DFT results

Crystal	Symmetry	Case	Method	Remark	Result
B2 RuTa	Pm$\bar{3}$m	-	AM05+SOC	-	D(E) averaged from about 0.2 eV below to about 0.2 eV above E$_F$ 1.547 states/eV per atom; ⟨v$_F$⟩ 3.223 10⁵ m/s
Be	P63/mmc	at 4 GPa	RPBE	-	D(E) averaged from about 0.2 eV below to about 0.2 eV above E$_F$ 0.047 states/eV per atom
AsGePZn	R3m	-	SCAN	-	D(E) averaged from about 0.2 eV below to about 0.2 eV above E$_F$ 0.200 states/eV per atom; ⟨v$_F$⟩ 4.287 10⁵ m/s
ClF$_6$K$_2$Pb	Fm$\bar{3}$m	-	rev-vdW-DF2	-	D(E) averaged from about 0.2 eV below to about 0.2 eV above E$_F$ 0.907 states/eV per atom
BaLu$_2$Ti	P$\bar{6}$m2	keeping the BaLu$_2$Zr lattice	rSCAN	-	D(E) averaged from about 0.2 eV below to about 0.2 eV above E$_F$ 1.135 states/eV per atom; ⟨v$_F$⟩ 2.803 10⁵ m/s
Pt3Hg3Ga2	Pmm2	-	LAK	-	D(E) averaged from about 0.2 eV below to about 0.2 eV above E$_F$ 0.306 states/eV per atom
BaLaRu2O6	Fm-3m	-	PBEsol	-	D(E) averaged from about 0.2 eV below to about 0.2 eV above E$_F$ 0.639 states/eV per atom; spin polarization around the Fermi energy -30.95 %; maximum atom-resolved spin moment 0.806 Bohr magnetons
B$_2$HfTi	P2$_1$/m	-1% (001) biaxial strain	SCAN	-	D(E) averaged from about 0.2 eV below to about 0.2 eV above E$_F$ 0.462 states/eV per atom
Bi$_2$GeSe$_4$	R$\bar{3}$m	-	rev-vdW-DF2	-	D(E) averaged from about 0.2 eV below to about 0.2 eV above E$_F$ 0.445 states/eV per atom
C$_3$Ge$_2$Si$_3$Sn$_2$	P3m1	-	MS2	-	D(E) averaged from about 0.2 eV below to about 0.2 eV above E$_F$ 0.078 states/eV per atom
Co$_2$NiRu$_3$	P4/mmm	-	r²SCAN	-	D(E) averaged from about 0.2 eV below to about 0.2 eV above E$_F$ 1.093 states/eV per atom; spin polarization around the Fermi energy 20.91 %; maximum atom-resolved spin moment 2.128 Bohr magnetons
AlMn$_2$NbS$_6$	R3	-	PBEsol	-	D(E) averaged from about 0.2 eV below to about 0.2 eV above E$_F$ 0.339 states/eV per atom; spin polarization around the Fermi energy -76.07 %; maximum atom-resolved spin moment 3.748 Bohr magnetons
HfMoN$_2$	Pnnm	-	PBEsol	-	D(E) averaged from about 0.2 eV below to about 0.2 eV above E$_F$ 0.424 states/eV per atom
lanthanum hexaboride	Pm$\bar{3}$m	-	PBE	-	D(E) averaged from about 0.2 eV below to about 0.2 eV above E$_F$ 0.131 states/eV per atom
GaSbTe3	-	sheet	LDA	-	D(E) averaged from about 0.2 eV below to about 0.2 eV above E$_F$ 0.399 states/eV per atom
SbAgSn2Al2	P-6m2	-	r²SCAN	doubtful	D(E) averaged from about 0.2 eV below to about 0.2 eV above E$_F$ 0.329 states/eV per atom
half-Heusler CuMgSb	-	-0.75% (001) biaxial strain	PBEsol	-	D(E) averaged from about 0.2 eV below to about 0.2 eV above E$_F$ 0.142 states/eV per atom; E$_{strain}$ 0.950 meV/atom; ⟨σ$_∥$⟩ (tension positive) -0.981 GPa
TaNbS4	P-6m2	+2.4% biaxial strain in the (0001) plane	LDA	-	D(E) averaged from about 0.2 eV below to about 0.2 eV above E$_F$ 0.936 states/eV per atom
HfNb2TaSi4	Pmm2	-	PBEsol	-	D(E) averaged from about 0.2 eV below to about 0.2 eV above E$_F$ 0.457 states/eV per atom
PdSi$_2$Ti	P4/mmm	keeping the TiNiSi$_2$ lattice	PBEsol	-	D(E) averaged from about 0.2 eV below to about 0.2 eV above E$_F$ 0.460 states/eV per atom; ⟨v$_F$⟩ 4.458 10⁵ m/s
Ru2Co	P-3m1	-	PW91	-	D(E) averaged from about 0.2 eV below to about 0.2 eV above E$_F$ 1.474 states/eV per atom; ⟨v$_F$⟩ 3.749 10⁵ m/s; spin polarization around the Fermi energy -3.91 %; maximum atom-resolved spin moment 1.242 Bohr magnetons
CGeSn$_2$	R3m	-	optB88-vdW	-	D(E) averaged from about 0.2 eV below to about 0.2 eV above E$_F$ 0.187 states/eV per atom; ⟨v$_F$⟩ 4.450 10⁵ m/s
strontium zirconium selenide	P6$_3$/mmc	at 2 gigapascals	PBE	doubtful	D(E) averaged from about 0.2 eV below to about 0.2 eV above E$_F$ 0.237 states/eV per atom
Co$_2$CuNi	P3m1	-	PBE	-	D(E) averaged from about 0.2 eV below to about 0.2 eV above E$_F$ 0.780 states/eV per atom; ⟨v$_F$⟩ 3.538 10⁵ m/s; spin polarization around the Fermi energy -57.33 %; maximum atom-resolved spin moment 1.598 Bohr magnetons